DFT results

| Crystal | Symmetry | System | Theory | Remark | Result |
|---|---|---|---|---|---|
| SnPb3S2Se2 | P4/mmm, tetragonal | (1 1 0) slab, 14.9 Å film | PET-OMat-S (machine-learned potential) | - | surface energy σ 0.17 J/m² |
| Co3MnSe4 | P-43m, cubic | substitutional Fe on the Mn site (FeMn), 1 in 4 | hybrid DFT (HSE06) | - | largest local spin magnetic moment μ_spin 3.441 Bohr magnetons |
| BiZr | P4/nmm, tetragonal | (1 0 1) slab, 13.4 Å film | rMS-RPBEl | - | WF 3.22 eV |
| Bi2SnBa2 | Immm, orthorhombic | - | mBEEF | - | computed energy band gap 0.00 eV |
| CuCs4Br3 | Cmmm, orthorhombic | - | hybrid DFT (HSE06) | - | E_f -1.37 eV/atom |
| GaAl3PAs2Sb | P1, triclinic | - | DFT (r2SCAN) | - | hole effective mass mh* harmonically averaged over directions 0.243 m0; energy of mixing ΔE_mix (reference states: Ga4PAs2Sb and Al4PAs2Sb, both in space group I-4) 2.681 meV per atom |
| LaSF | P-6m2, hexagonal | (11-20) slab, 8.2 Å film | DFT (LDA) | - | electron affinity χ 3.74 eV |
| Ru7IrSi8 | Fmmm | - | DFT (PBEsol) | doubtful | DOS within ~0.4 eV of EF 0.355 states/eV per atom |
| Mo2WCr3C6 | P3m1, trigonal | - | optB86b-vdW | doubtful: it includes the strain energy of another functional's geometry | E_f -0.12 eV/atom |
| CuMg2As2O8 | P-1, triclinic | neutral interstitial He atom (He(i)), 26-atom cell | hybrid DFT (HSE06) | - | computed max. energy gap near EF 4.118 eV; computed ε(lowest unoccupied) − ε(highest occupied) 4.118 eV; cell spin magnetic moment 2 Bohr magnetons; largest local spin magnetic moment μ_spin 0.770 Bohr magnetons |
| Ag3PSe4 | Pmn2_1, orthorhombic | (1 0 0) slab, 15.7 Å film | hybrid DFT (HSE06) | - | computed energy band gap 1.92 eV |
| Al4NP3 | R3m | (11-20) surface, 5.5 Å film | BEEF-vdW | - | electron affinity χ 4.96 eV |
| Ge3Si2 | Imm2, orthorhombic | - | DFT (PBEsol) | doubtful: it relaxed to a cell whose proportions differ from the given one's by over 8% | atomic volume 21.5 A^3/atom |
| BiGdSO2 | Cm, monoclinic | - | MACE-MPA-0 (machine-learned potential) | - | arithmetic mean of the Voigt and Reuss shear moduli 19.14 GPa; modulus of elasticity (Hill average) 51.75 GPa; highest Γ-point phonon frequency of the simulation cell 474.6 cm^-1; νH 0.352; isotropic aggregate VP 3.500 km/s; isotropic aggregate VS 1.672 km/s |
| MoW2 | I4/mmm, tetragonal | (1 0 0) slab, 11.0 Å film | hybrid DFT (HSE06) | doubtful: it includes the strain energy of another functional's geometry | surface energy σ 4.39 J/m² |
| RhBa4O6 | I4/mmm, tetragonal | neutral O vacancy (VO) (next to 2 Rh), 33-atom cell, from the pure elements | DFT (r2SCAN) | - | formation energy E_f 2.91 eV |